DFT (r2SCAN) gives ScTi2N3 (space group Immm) a relative width of the superconducting gap distribution on the Fermi surface (r2SCAN functional) of 54 %, a clean-limit coherence length (r2SCAN) of 133 nm, a λ_L (clean limit, r2SCAN) of 40 nm, a r2SCAN-calculated λ × mean-squared phonon energy of 1068 meV², an Allen-Dynes logarithmic average frequency ω_ln calculated with the r2SCAN functional of 36.2 meV and a B_c(0 K) of 48 mT. DFT (r2SCAN) predicts that Sc3SbS2 (space group C2/c) has a relative width of the superconducting gap distribution on the Fermi surface (r2SCAN functional) of 51 %, a clean-limit coherence length (r2SCAN) of 220 nm, a λ_L (clean limit, r2SCAN) of 68 nm, a r2SCAN-calculated λ × mean-squared phonon energy of 211 meV² and an Allen-Dynes logarithmic average frequency ω_ln calculated with the r2SCAN functional of 16.7 meV. DFT (r2SCAN) predicts that Zr5O2N (space group C2/c) has a relative width of the superconducting gap distribution on the Fermi surface (r2SCAN functional) of 30 %, a clean-limit coherence length (r2SCAN) of 161 nm, a λ_L (clean limit, r2SCAN) of 124 nm, a r2SCAN-calculated λ × mean-squared phonon energy of 451 meV² and an ω_log of 25.0 meV.